Computed values

formula, symmetry, method, magnetic moment per atom [Bohr magnetons per atom]
Si2BAs, #122, r²SCAN+rVV10, 0.00